According to SCAN+rVV10, a neutral Al-on-Au antisite in HfAuAl (P-6m2) (36-atom cell, from the pure elements) (remark: doubtful: it includes the strain energy of another functional's geometry) has an E$_{f}$ of 0.9 eV.

At the LDA level, BaPbCa2SbBiS (I4mm) shows a direction-averaged hole mass m$_{h}$ (harmonic mean) of 0.249 m_0.